Simulation summary

## Co-Pt compound Co3Pt5 (#123)
r2SCAN results
atomic volume: 14 Å^3/atom

## Se2S (P1)
r2SCAN+rVV10 results
average Se Bader charge: 0.13 e
average S Bader charge: -0.26 e

## Ir-Ga compound Ir2Ga (#10)
r2SCAN results
stiffness coefficient c44: 113 GPa
stiffness coefficient c55: 95.6 GPa
stiffness coefficient c66: 129 GPa
stiffness coefficient c15: -9.4 GPa
stiffness coefficient c25: 12.7 GPa
stiffness coefficient c35: -7.0 GPa

## Sc-Ti-Al compound Sc5TiAl4 (#123)
r2SCAN results
titanium electric field gradient (Vzz): 0.30 ×10²¹ V/m²
η of the EFG at Ti: 0.00
magnitude of the Ti quadrupole coupling constant: 1.78 MHz
highest Ti NQR frequency: 0.382 MHz